Simulation summary

Calculations on amorphous Ta50Ti29Al21 oxide with r2SCAN+rVV10 (remark: a learned potential made the glass) yield a density ρ of 5.930 g/cm^3, an elastic modulus of 101 GPa, a mean coordination of the cations of 5.34, a bond length (mean) of 1.921 Å and a formation energy E_f of -3.12 eV per atom.
With r²SCAN, we obtain for Co–Fe–Sc–B glass (68 at.% Co, 18 at.% Fe, 5 at.% Sc and 9 at.% B) (remark: a learned potential made the glass) a density ρ of 7.953 g/cm^3, a mean coordination number ⟨r⟩ of 12.5, a bond length (mean) of 2.514 Å and a formation energy E_f of 0.0220 eV per atom.
Calculations on HfSiAlOx glass (Hf:Si:Al = 67:27:6) with r2SCAN+rVV10 (remark: a learned potential made the glass) yield a density ρ of 7.179 g/cm^3, an elastic modulus of 124 GPa, a mean coordination of the cations of 5.61, a bond length (mean) of 2.000 Å and a formation energy E_f of -3.46 eV per atom.
With r2SCAN+rVV10, we obtain for a-HfO2-GeO2-TeO2 (molar ratio 90:5:5) (remark: a learned potential made the glass) a density ρ of 9.045 g/cm^3, an elastic modulus of 142 GPa, a mean coordination of the cations of 6.27, a bond length (mean) of 2.089 Å and a formation energy E_f of -3.49 eV per atom.
Calculations on amorphous Nb59Ta41 oxide with r2SCAN+rVV10 (remark: a learned potential made the glass) yield a density ρ of 5.661 g/cm^3, an elastic modulus of 79.1 GPa, a mean coordination of the cations of 5.56, a bond length (mean) of 1.951 Å and a formation energy E_f of -2.92 eV per atom.
Calculations on SiLiOx glass (Si:Li = 72:28) with r2SCAN+rVV10 (remark: a learned potential made the glass) yield a density ρ of 2.263 g/cm^3, an elastic modulus of 61.5 GPa, a mean coordination of the cations of 3.90, a bond length (mean) of 1.717 Å and a formation energy E_f of -2.87 eV per atom.
With r2SCAN+rVV10, we obtain for Si-B-La-O-N glass (cation ratio Si:B:La = 55:32:13, N/(N+O) = 0.28) (remark: a learned potential made the glass) a density ρ of 3.011 g/cm^3, an elastic modulus of 80.6 GPa, a mean coordination of the cations of 4.01, a bond length (mean) of 1.799 Å and a formation energy E_f of -2.37 eV per atom.
Calculations on Fe–B–P glass (81 at.% Fe, 10 at.% B and 9 at.% P) with r²SCAN (remark: a learned potential made the glass) yield a density ρ of 7.239 g/cm^3, a mean coordination number ⟨r⟩ of 12.2, a bond length (mean) of 2.516 Å and a formation energy E_f of -0.0206 eV per atom.